amorphous In-Ga-Zn oxide (In:Ga:Zn = 2:1:1), In atom (bonded to 5 O at 2.10 to 2.18 Å), defect-free, quenched sample 8 by r2SCAN (remark: such values missed their lab check, which had only other elements; a learned potential made the glass) => ¹¹⁵In quadrupole coupling C_Q (eQV_zz/h) 223 MHz, η (EFG) 0.71
amorphous indium gallium zinc oxide with an atomic ratio of In:Ga:Zn = 2:1:3, In atom (bonded to 6 O at 2.14 to 2.27 Å), quenched structure 4, no defects by r2SCAN (remark: such values missed their lab check, which had only other elements; a learned potential made the glass) => ¹¹⁵In quadrupole coupling C_Q (eQV_zz/h) -102 MHz, η (EFG) 0.64
amorphous indium gallium zinc oxide with an atomic ratio of In:Ga:Zn = 2:1:2, In atom (bonded to 5 O; 3.56 Å from the defect) at an O vacancy holding one H (charge -1; as H on metal; the missing O was bonded to 1 Ga and 3 Zn; nearest metals Zn at 1.7 Å, Ga at 2.1 Å, Zn at 2.5 Å, Zn at 2.8 Å and In at 2.8 Å) by r2SCAN (remark: such values missed their lab check, which had only other elements; a learned potential made the glass; it may ionize in a larger cell; metals trap two of the electrons, and in HSE06 such forms are almost never as stable as charge +1; the sign means little, as η is near 1) => ¹¹⁵In quadrupole coupling C_Q (eQV_zz/h) -94 MHz, η (EFG) 0.94
amorphous In-Ga oxide (In:Ga = 3:1), In atom (bonded to 5 O and 1 H; to 6 O without the defect; 2.28 Å from the defect) at interstitial H (charge -1; as H on metal; nearest metals Ga at 1.6 Å, In at 2.3 Å, In at 3.0 Å, Ga at 3.4 Å and In at 3.5 Å) by LAK on r2SCAN geometries (remark: such values missed their lab check, which had only other elements; a learned potential made the glass; usually not the lowest form at this charge; includes a lasting rearrangement of the glass) => ¹¹⁵In quadrupole coupling C_Q (eQV_zz/h) 239 MHz
amorphous indium gallium zinc oxide with an atomic ratio of In:Ga:Zn = 10:1:1, In atom (bonded to 5 O at 2.08 to 2.19 Å), quenched structure 5, no defects by HSE06 on r2SCAN geometries (remark: such values missed their lab check, which had only other elements; a learned potential made the glass) => ¹¹⁵In quadrupole coupling C_Q (eQV_zz/h) 241 MHz
amorphous In-Ga oxide (In:Ga = 2:1), In atom (bonded to 5 O; to 6 O without the defect; 2.17 Å from the defect) at an O vacancy (charge +2; the missing O was bonded to 3 In; nearest metals In at 2.2 Å, In at 2.3 Å, In at 2.5 Å, In at 3.4 Å and In at 3.4 Å) by LAK on r2SCAN geometries (remark: such values missed their lab check, which had only other elements; a learned potential made the glass) => ¹¹⁵In quadrupole coupling C_Q (eQV_zz/h) -215 MHz
a-In-Zn-O (cation ratio In:Zn = 1:1), In atom (bonded to 5 O at 2.04 to 2.22 Å), quenched structure 6, no defects by HSE06 on r2SCAN geometries (remark: such values missed their lab check, which had only other elements; a learned potential made the glass) => ¹¹⁵In quadrupole coupling C_Q (eQV_zz/h) -286 MHz
amorphous In-Zn oxide (In:Zn = 5:1), In atom (bonded to 5 O; 3.87 Å from the defect) at interstitial H (charge -1; as H on metal; nearest metals In at 1.8 Å, In at 1.9 Å, In at 2.1 Å, Zn at 3.1 Å and In at 3.4 Å) by HSE06 on r2SCAN geometries (remark: such values missed their lab check, which had only other elements; a learned potential made the glass; the structure isn't a minimum in HSE06; usually not the lowest form at this charge) => ¹¹⁵In quadrupole coupling C_Q (eQV_zz/h) 331 MHz
a-In-Ga-O (cation ratio In:Ga = 1:1), In atom (neighbours O at 2.01, 2.12, 2.13, 2.23 and 2.27 Å; nearest metal Ga at 3.37 Å; 2.29 Å from the defect) at an O vacancy (charge +2; the missing O was bonded to 3 In and 1 Ga; nearest metals In at 2.1 Å, Ga at 2.2 Å, In at 2.3 Å, In at 2.6 Å and Ga at 3.4 Å) by HSE06 on r2SCAN geometries (remark: such values missed their lab check, which had only other elements; a learned potential made the glass; the sign means little, as η is near 1) => ¹¹⁵In quadrupole coupling C_Q (eQV_zz/h) -294 MHz, η (EFG) 0.94
amorphous indium gallium zinc oxide with an atomic ratio of In:Ga:Zn = 4:1:1, In atom (bonded to 6 O; 3.64 Å from the defect) at an O vacancy (charge +2; the missing O was bonded to 4 In; nearest metals In at 2.0 Å, In at 2.6 Å, In at 2.6 Å, In at 2.7 Å and In at 3.6 Å) by LAK on r2SCAN geometries (remark: such values missed their lab check, which had only other elements; a learned potential made the glass; includes a lasting rearrangement of the glass) => ¹¹⁵In quadrupole coupling C_Q (eQV_zz/h) 113 MHz
amorphous indium gallium zinc oxide with an atomic ratio of In:Ga:Zn = 3:1:1, In atom (bonded to 5 O at 2.09 to 2.23 Å), quenched structure 5, no defects by HSE06 on r2SCAN geometries (remark: such values missed their lab check, which had only other elements; a learned potential made the glass) => ¹¹⁵In quadrupole coupling C_Q (eQV_zz/h) -227 MHz
a-In-Zn-O (cation ratio In:Zn = 2:1), In atom (bonded to 6 O; 2.85 Å from the defect) at interstitial H (charge +1; as a hydroxyl; nearest metals Zn at 2.4 Å, In at 2.6 Å, Zn at 2.8 Å, In at 2.9 Å and In at 2.9 Å) by r2SCAN (remark: such values missed their lab check, which had only other elements; a learned potential made the glass) => ¹¹⁵In quadrupole coupling C_Q (eQV_zz/h) -276 MHz, η (EFG) 0.23